Computed values

According to r²SCAN, Rb2HgF6 (Fm-3m, No. 225) (lattice parameters set to Cs2HgF6 values) has a density of electronic states g(E) within roughly 0.2 eV on either side of the Fermi level of 1.104 states/eV per atom.

According to BLYP, PdRu (P-3m1) has a density of electronic states g(E) within roughly 0.2 eV on either side of the Fermi level of 1.507 states/eV per atom.